Simulation summary

AlB2-type silver diboride; GGA-PBEsol; formation energy: 0.52 eV per atom
monoclinic BaBiPo<sub>2</sub>Te (space group P2<sub>1</sub>/m, No. 11); rev-vdW-DF2; formation energy: -0.79 eV per atom